* BInP2 (R3m), neutral B-on-P antisite defect (4-fold site), 28 atoms/cell: LDA DOS near E_F (about ±0.4 eV) 0.156 states/eV per atom
* CrSe (P63/mmc), (11-20) surface, 3.7 Å film: PBEsol (remark: not the ground state) DOS near E_F (about ±0.4 eV) 0.781 states/eV per atom, spin polarization near E_F 13.19 %, maximum atom-resolved spin moment 2.660 μ_B
* La2Pd3Pt3 (P-4m2), neutral Pd vacancy (next to 4 La, 4 Pd and 4 Pt), 32 atoms/cell: LDA (remark: doubtful: the average over energy may be far from the value at the Fermi level itself, and can even change the other way) DOS near E_F (about ±0.4 eV) 0.368 states/eV per atom
* BiRh2 (Fm-3m), neutral Rh vacancy, 24 atoms/cell: PBEsol DOS near E_F (about ±0.4 eV) 0.516 states/eV per atom
* MoNbS3Se (P3m1), Cl substitutional on S (site 2 of 6), 16.7% Cl-doped: r2SCAN+D3(BJ) DOS near E_F (about ±0.4 eV) 0.549 states/eV per atom
* Co2NiRuSi8 (P4/mmm): PBEsol DOS near E_F (about ±0.4 eV) 0.364 states/eV per atom
* C3Hf2TaW (R3m), Nb substitutional on Ta, 1/4 substitution: RPBE DOS near E_F (about ±0.4 eV) 0.459 states/eV per atom
* Cd2CoNiSb8 (P-1): TPSS DOS near E_F (about ±0.4 eV) 0.606 states/eV per atom